DFT results

r²SCAN gives InNTi2(11-20) surface (P6_3/mmc) (7.6 Å thick layer) a density of electronic states g(E) within roughly 0.2 eV on either side of the Fermi level of 0.608 states/eV per atom.

vdW-DF-cx gives Ir substituting for Co in FeCoNiAl (F-43m) (1 in 8) (remark: doubtful: it includes the strain energy of another functional's geometry) a ΔE_sub of -0.2 eV.

r2SCAN+SOC gives the neutral Ta vacancy (site 2 of 3) in Mo6Ta5Zr (C2/m) (cell size N_atoms = 24) a density of electronic states g(E) within roughly 0.4 eV on either side of the Fermi level of 0.925 states/eV per atom.

HSE06 gives the (010) surface of Ca6SeTe5 (C2/m) (13.2 Å film) an E_vac − E_VBM of 4.9 eV.

r²SCAN gives a neutral W-on-Ta antisite in Ta3W5 (Im-3m) (cell size N_atoms = 32) a mean radial shift ⟨Δr⟩ of the defect's first neighbours (negative if inward) of -0.021 Å and a maximum host-atom displacement Δr_max of 0.021 Å.

PBEsol+DMFT gives Cs2VF4 (I4/mmm) (remark: not the ground state) a largest long-lived d-shell local moment in the paramagnetic state of 2.971 μ_B and a largest instantaneous d-shell magnetic moment of 3.005 μ_B.

MACE-MPA-0 (machine-learned potential) predicts that K4Sb2Zn (R-3m) has an incompressibility of 13 GPa.

rev-vdW-DF2 predicts that AlC2Ta2Zr3 (P3m1) has a density of electronic states g(E) within roughly 0.4 eV on either side of the Fermi level of 0.638 states/eV per atom.